Computed values

When a shorted capacitor of polar (Pca21) Hf0.5Zr0.5O2 (111) between Ru(0001) electrodes (6 cation planes thick, ordered alloy, hcp Ru strained to fit the film, abrupt single-domain model, polarization counted from cubic fluorite, polarized from bottom to top, with one added H atom just above cation plane 1 from the bottom (by its place in the cubic fluorite), one per 45 Å², neutral cell, planes counted from the interface that the polarization points away from) is calculated with r2SCAN+rVV10 (remark: not checked against measurements), the mean Bader charge per cation in cation plane 1 is 2.53 e, the mean Bader charge per cation in cation plane 2 is 2.66 e, the mean Bader charge per cation in cation plane 3 is 2.67 e, the mean Bader charge per cation in cation plane 4 is 2.67 e, the mean Bader charge per cation in cation plane 5 is 2.67 e and the mean Bader charge per cation in cation plane 6 is 2.51 e.